Calculated properties

argutite (GeO$_{2}$), $\mathrm{Pd_{Ge}}$, 1 in 16
functional: SCAN+rVV10
remark: doubtful: it includes the strain energy of another functional's geometry
substitution energy E$_{sub}$: 4.0 eV

tetragonal Pt$_{4}$Cu$_{5}$ (I4/mmm), (100) surface, 11.8 Å film
functional: HSE
remark: doubtful: it includes the strain energy of another functional's geometry
surface energy: 1.8 J/m²

palmierite-type Ba$_{3}$Nb$_{2}$O$_{8}$ (R$\bar{3}$m), $\mathrm{Ca_{Ba}}$ (6-fold site), 1 in 12
functional: PET-OMat-S+D3(BJ) (machine-learned potential)
substitution energy E$_{sub}$: 0.4 eV

Fe2Co3 (R-3m), (0001) surface, 4.0 Å film
functional: GGA-PBEsol
calculated electronic band gap: 0.0 eV

orthorhombic In$_{3}$Al$_{2}$As$_{4}$Sb (Imm2)
functional: DFT-LDA
remark: doubtful: it includes the strain energy of another functional's geometry
enthalpy of formation: -0.2 eV atom⁻¹

hexagonal AlB$_{2}$ (P6/mmm), $\mathrm{Zr_{Al}}$, 1 in 18
functional: SevenNet-0 (machine-learned potential)
substitution energy E$_{sub}$: -2.8 eV

rhombohedral SrI$_{2}$ (R$\bar{3}$m), two-dimensional (2D) nanosheet, 2 layers
functional: mBEEF
electron affinity χ: 2.5 eV

hexagonal BaCrS$_{3}$ (P6$_{3}$/mmc), (10$\bar{1}$0) surface, 17.1 Å film
functional: r²SCAN
vacuum work function: 4.3 eV

monoclinic Hf$_{4}$S$_{5}$Te$_{3}$ (Pm), $\mathrm{Hf_{i}}^{0}$, 24-atom cell, from the pure elements
functional: PET-OMAD-S+D3(BJ) (machine-learned potential)
formation enthalpy: -1.0 eV

tetragonal YZrSb (I4/mmm)
functional: HSE03
near-Fermi-level density of states (DOS, window half-width ≈ 0.4 eV): 0.852 states/eV per atom

monoclinic Ti$_{5}$Nb$_{5}$Mo$_{2}$ (C2/m), substitutional vanadium impurity at the niobium site (next to 2 Mo, 4 Nb and 8 Ti), 20% V
functional: TASK
near-Fermi-level density of states (DOS, window half-width ≈ 0.4 eV): 1.240 states/eV per atom

monoclinic AgZn$_{4}$ (C2/m), $\mathrm{Zn_{Ag}}^{0}$, 30-atom cell, Zn-rich
functional: GGA-PBEsol
formation enthalpy: 0.3 eV

tetragonal Sc$_{5}$Ag$_{4}$Al (P4/mmm)
functional: r²SCAN
near-Fermi-level density of states (DOS, window half-width ≈ 0.4 eV): 0.783 states/eV per atom

orthorhombic Ir$_{2}$AgPt$_{3}$Ni$_{2}$Al$_{8}$ (Amm2)
functional: r²SCAN
crystal density: 10.65 g/cm3
mean NN distance: 2.542 Å
unit-cell parameter a: 5.883 Å
unit-cell edge length b: 5.874 Å
lattice constant c: 12.73 Å
average distance between Pt and its 12 nearest neighbours: 2.729 Å

triclinic CaRhAl$_{11}$ (P$\bar{1}$), $\mathrm{v_{Al}}^{0}$ (next to 12 Al, 1 Ca and 1 Rh), 26-atom cell
functional: HISS+SOC
near-Fermi-level density of states (DOS, window half-width ≈ 0.4 eV): 0.303 states/eV per atom

Pb7S3SeTe3 (Cm), neutral Pb-on-S antisite (site 3 of 3), 42-atom cell
functional: r²SCAN
average outward relaxation of the first-neighbor shell around the defect: 0.160 Å
max. displacement of host atoms: 0.258 Å